First-principles data

compound  space group  lab value  method  result
Hf3N4 (trihafnium tetranitride)  C2/m  Hf3N4 (cubic (c-Hf3N4), I-43d): density = 13.06 g/cm³  r²SCAN  mass density 10.69 g/cm3; decomposition energy (negative if stable) -86 meV atom⁻¹; cohesion energy 7.34 eV atom⁻¹
lutetium chromium oxide (Lu2Cr3O12)  Fddd  -  HSE06  calculated band gap 3.29 eV
calcium manganese nitride (Ca2MnN2)  C2/m  -  r²SCAN  formation enthalpy -0.95 eV atom⁻¹
Ba2MgZn3As4  P42/mcm  -  r2SCAN+rVV10  B_0 54 GPa